Compound & Space group & System & Theory & Remark & Isotropic hyperfine parameter a(⁶⁹Ga) [MHz] & ⁶⁹Ga anisotropic hyperfine parameter b (A∥ = a + 2b) [MHz] \\
\hline
GaN & - & N$_\text{i}$–N$_\text{i}$, charge +1, spin 1/2, about C1 symmetry, nucleus: Ga with 4 N at 1.93 to 1.95 Å, 2.85 Å from the atom with the most spin & HSE06 & the isotropic part lacks core polarization & 83.5 & 6.63 \\
InGaZnO$_{4}$ & P2/m, monoclinic & W$_\text{In}$–V$_\text{In}$, Ga and Zn ordered in rows, charge +1, spin 1/2, on the In site with 6 O at a mean 2.19 Å and the In site with 6 O at a mean 2.19 Å, about C1 symmetry, nucleus: Ga with 5 O at 1.87 to 2.16 Å, 4.78 Å from the atom with the most spin & PBEsol on HSE06 geometries & the isotropic part lacks core polarization & -11.1 & 0.44 \\
beta-Ga$_{2}$O$_{3}$ & C2/m, monoclinic & F$_\text{O}$–V$_\text{Ga}$, charge 0, spin 1, on the Ga site with 4 O at a mean 1.84 Å and the O site with 3 Ga at a mean 1.91 Å, about C1 symmetry, nucleus: Ga with 4 O at 1.83 to 1.87 Å, 3.53 Å from the atom with the most spin & r²SCAN on HSE06 geometries & the isotropic part lacks core polarization; in a test radical the isotropic part was over 25% off the all-electron value & -27.9 & 0.67 \\
zinc-blende GaAs & F-43m & N on As's site next to a vacancy of Ga, charge -2, spin 1/2, about C1 symmetry, nucleus: Ga with 4 As at 2.44 to 2.47 Å, 2.44 Å from the atom with the most spin & PBEsol on HSE06 geometries & the isotropic part lacks core polarization & -13.3 & 1.92 \\